Simulation summary

At the r2SCAN on HSE06 geometries level, a vacancy–tungsten defect pair (Va_{Ga}–W_{In}) in GaInO4Zn [P2/m] (Ga and Zn ordered in rows, charge +1, spin 1/2, on the In site with 6 O at a mean 2.19 Å, about C1 symmetry, nucleus: Ga with 5 O at 1.81 to 2.15 Å, 2.15 Å from the atom with the most spin) (remark: not fully relaxed; the isotropic part lacks core polarization; in a test radical the isotropic part was over 25% off the all-electron value) shows an A_iso(⁶⁹Ga) of -44.8 MHz and an axial hyperfine coupling constant b of ⁶⁹Ga (with A∥ = a + 2b) of -0.99 MHz.

At the harmonic transition-state theory on RPBE//rev-vdW-DF2 level, the reaction Rh(MeCp)(chd)* → Rh(cyclo[CH2CHCHCHCHCH])(MeCp)* + H* on Rh(111) (chd: 1,3-cyclohexadiene) shows a log10 of the reverse rate constant in s⁻¹ at 300 °C, per site at unit coverages of 1.0 and a log10 of the reactive uptake coefficient per gas-surface collision at T = 300 °C of -13.4.

According to PBE0-D3(BJ)//ωB97X-D3(BJ), the gas-phase dissociative electron attachment e⁻ + AlMe2(NEtMe) → AlMe(NEtMe)⁻ + CH3 (remark: not checked against measurements) has a thermodynamic threshold energy at 0 K of 2.51 eV.

According to r2SCAN on r2SCAN+rVV10 geometries, bromine-doped 2H-WS2 (P63/mmc) at a doping level of 3.7×10²⁰ atoms/cm³ (1% S-site substitution) (bulk layered crystal, periodic array of neutral dopants, at the undoped r2SCAN+rVV10 lattice, no spin-orbit coupling) (remark: not checked against measurements; its carriers are neither clearly free nor bound) has an energy of the conduction valley at 0.25 of the way from K to H relative to the band edge (undoped host) of 0.169 eV.

At the r2SCAN+rVV10 level, β-Si3N4(0001) with 6.0 OH and 6.0 NH per nm², in which Cl has replaced 4.0 OH per nm² (1.50 nm² cell) (remark: the starting surface has a lower form) shows a mean QTAIM (Bader) atomic charge of added Cl bonded to 1 Si of -0.79 e and a mean Cl-Si bond length for added Cl bonded to 1 Si of 2.071 angstrom.

According to DFT-PBEsol, Ti at the (11-21)[1-100] symmetric tilt grain boundary in hcp Ru (1.19 solute atoms per nm²) (remark: the same calculation in r2SCAN missed its lab check) has a ΔE_seg of the lowest-energy segregation site vs. the most stable bulk Ru site (negative = favourable) of -0.44 eV.

According to HSE06//r2SCAN+rVV10, a rearranged form of amorphous SiO2 with OH, after adsorbing 5.5 HCl per nm² (1.45 nm² cell) (remark: a rebuilt layer, which a real surface needn't reach; one patch of a glass that a learned potential made) has a valence-band maximum (VBM) of the upper half-slab on the absolute vacuum scale of -8.42 eV and a conduction band edge of the slab's upper half on the absolute (vacuum) scale of -2.03 eV.

According to DFT-HSE06, wurtzite GaN with 4.17% Sr and 4.17% Ti on the cation sublattice (stress-free, one quasi-random Ga44Sr2Ti2N48 cell) (remark: not checked against measurements) has a k_t² of 1.9 %.

According to r2SCAN+rVV10, HF-covered GaAs(110) (4.4 HF/nm², initially bare) (1.35 nm² cell) (remark: from a provisional projection) has a baseline mean ICOHP per surviving Ga–As back bond, prior to modification, surface Ga that goes on to bond 1 added F of -5.45 eV and a post-modification mean ICOHP of surviving back bonds to As at surface Ga bonded to 1 added F of -5.03 eV.

At the rev-vdW-DF2 level, the CH3C(O)2CHC(CH3)O adsorbate on Mo(110) (remark: this method missed its lab check) shows a reaction energy to form it from the gases CH4, H2O and H2 of 1.72 eV.

At the PBEsol ΔSCF on r2SCAN geometries level, an O atom (bonded to 1 Al at 1.89 Å, 2 Hf at 2.07 to 2.16 Å and 1 Ti at 2.22 Å; bonded to the added Al; 2.1 Å into the amorphous HfO2 from the electrode's outer plane) at Al on N's site (2.3 Å into the amorphous HfO2 from the electrode's outer plane) in a stack of amorphous HfO2/amorphous SiO2 stack sandwiched between TiN(001) electrodes with 1.7 additional oxygen atoms/nm² (remark: atoms' shifts narrowly missed their lab check; one small model of the interface; includes a wider rearrangement of the stack; atoms move off their sites) shows an O 1s binding energy shift with respect to the same atom without the defect of 1.30 eV, an initial-state component of the O 1s CLS vs. the same atom in the defect-free cell of 1.11 eV and a final-state contribution to the O 1s core-level shift relative to the same atom without the defect of 0.19 eV.

According to r2SCAN+rVV10, GaN with 37.5% cation-site Sc doping in the layered-hexagonal (h-BN-type) phase, layers held planar (stress-free, one quasi-random Ga30Sc18N48 cell) has a mean net Bader charge of Ga of 1.67 e, a mean net Bader charge of Sc of 1.90 e and a mean net Bader charge of N of -1.75 e.

At the DFT-PBEsol level, the band of the antisymmetric deformation of SiH3 bonded to Ge (4 modes per cell) at the reacting site after the step Si2H6(g) → SiH3* + SiH3* (at the two atoms of one dimer (bare Ge and bare Ge)) on H/Si(001)-(2×1) (fully covered apart from the reacting sites) (2.4 nm² cell) (remark: not checked against measurements; the product may have lower forms; rough, from few k-points) shows a sum of the two in-plane components of the infrared intensity per cell of 260 km/mol.

At the HSE06 on r2SCAN geometries level, a Ga atom (bonded to 5 O; 3.20 Å from the defect) at an O vacancy holding two H (charge 0; as two H on metals; the missing O was bonded to 3 Ga; nearest metals Ga at 1.7 Å, Ga at 1.9 Å, Ga at 2.1 Å, Ga at 2.9 Å and Ga at 3.2 Å) in Ga2O3 (amorphous) (remark: such values missed their lab check; a learned potential made the glass; the sign means little, as η is near 1) shows a nuclear quadrupole coupling constant C_Q of ⁷¹Ga of -8.9 MHz.

According to HISS, an N vacancy near the interface, SiO2 on Si3N4 (3.1 Å into the amorphous Si3N4 from interface 1, at a site bonded to 3 Si) (remark: one site in one model; not converged with the cell's size; the same calculation in HSE06 missed its lab check) has a defect level (-1/-3) above EV of a-Si3N4 of 3.94 eV.

According to r2SCAN+rVV10, initially bare Ir(111), after adsorbing 5.2 N per nm² (0.76 nm² cell) (remark: from a provisional projection) has an ICOHP_avg,before of retained Ir–Ir back bonds for surface Ir that ends up bonded to 1 added N of -1.53 eV and a mean ICOHP per intact Ir–Ir back bond in the modified surface, surface Ir carrying 1 added N of -1.33 eV.

At the r2SCAN+rVV10 level, a single Mo adatom on Co-substituted W(110) (Co in 1/4 of the top layer) (remark: not checked against measurements; the added element's arrangement is assumed) shows a hopping diffusion barrier E_hop along the lowest-barrier direction of 1.037 eV and an exchange-mechanism migration barrier of the adatom at the surface of 2.042 eV.

According to CCSD(T)//PBE0-D3(BJ), the gas-phase reaction B(iPr)Cl2 → BHCl2 + propene (remark: the same calculation in ωB97M-V missed its lab check) has a Δ‡H at 298 K (one step) of 176.4 kJ mol⁻¹.

At the r2SCAN+rVV10 level, the short-circuited TiN(111)/Pca2_1-Hf0.5Zr0.5O2(001)/TiN(111) heterostructure with each electrode terminated by its Ti plane (8 cation planes thick, ordered alloy, rock-salt TiN strained to fit the film, abrupt single-domain model, polarization counted from cubic fluorite, polarized from bottom to top, with one O vacancy in the outermost layer at the top interface, one per 79 Å², neutral cell, planes counted from the interface that the polarization points away from) (remark: not checked against measurements; the film became distorted at an interface) shows a Fermi-level-referenced band shift from the defect at cation plane 7 of 0.00 eV and a Fermi-level-referenced band shift from the defect at cation plane 8 of 0.11 eV.

At the B2GP-PLYP-D3(BJ)//ωB97X-D3(BJ) level, the gas-phase dissociation Ir(dmae)2 → Ir(dmae) + dmae (dmae: 2-dimethylaminoethoxo) (remark: not checked against measurements) shows a bond dissociation energy (BDE) at 0 K of 5.93 eV.

According to transition-state theory on rev-vdW-DF2//r2SCAN+rVV10, the reaction [C4H8O]H* + MoO2Cl2 → [C4H8O]MoOCl2(OH)* at a full inhibitor layer of butanal (bound by butanal + H* → C4H9O*; 3.0 per nm²), less one molecule per cell, on hydroxylated m-ZrO2(-111) surface (4.5 bridging OH/nm²) (1.33 nm² cell, gas at 10 Pa) (remark: not checked against measurements; with estimated vibrations) has a log10(k/s⁻¹) from the adsorbed state at 400 °C of -2.7.

According to DFT-r2SCAN, GeTe [R3m] (polar rhombohedral structure, in tension along [0001], other stresses relaxed) (remark: not checked against measurements; the functionals may not fail in the same way) has a nominal tensile strain at the stress maximum of 11 %.

According to r2SCAN+rVV10, an adatom of O on free-standing monolayer SnSe (puckered) (remark: the same atoms are lower as another defect; depends on the cell's size; not checked against measurements) has a binding energy of the free neutral atom to the sheet (positive if bound) of 3.71 eV.

At the HSE06 ΔSCF on r2SCAN+rVV10 geometries level, an N atom (in C10H24MoN3; bonded to C and Mo, and to Hf of the surface) of the adsorbed product of the step O-H* + Mo(NtBu)2(NMe2)2 → O-Mo(NtBu)2(NMe2)* + HNMe2 on monoclinic HfO2(-111) hydroxylated to 2.3 bridged and 2.3 terminal OH groups/nm² (coverage 0.76 per nm²) (remark: its lab check passed, but had no case like this; the product may have lower forms) shows a N 1s core ionization energy (relative to the vacuum level of the surface with no adsorbate, calibrated using one experimental peak) of 402.04 eV.